DFT results

Formula; Space group; System; Functional; Result; measured
hexagonal-diamond Ge; P63/mmc; -; PBE; lowest optical phonon at the zone centre (negative if imaginary) 50.62 cm⁻¹; -
monoclinic CoPtGe2; P21; -; PBEsol; mean distance from the Pt site to its 13 nearest neighbours 2.828 Å; -
In3GaP4; P-43m; -; r2SCAN; formation energy -0.40 eV/atom; -
tetragonal KBa4Bi3O; I4/mcm; at the lattice parameters of KBa4Sb3O; revPBE+D3(BJ); computed smallest direct gap 0.911 eV; -
KBiHf2O6; Amm2; +2.4% biaxial strain in the (001) plane; HSE06; computed band gap 4.74 eV; -
B2 KCl; Pm-3m; at the lattice parameters of TlCl; PBEsol; computed smallest direct gap 5.109 eV; unstrained KCl (NaCl structure, Fm-3m): band gap 8.48 eV
hexagonal TaHfS2Se2; P-6m2; -; rev-vdW-DF2; density of states within about 0.2 eV of the Fermi level 0.550 states/eV per atom; -
FeB-type TiSi; Pnma; (001) plane strained biaxially by -1.5%; PBE; "longest distance from Si to its first shell of neighbours 2.756 Å; strain normal to the (001) plane 0.770 %"; -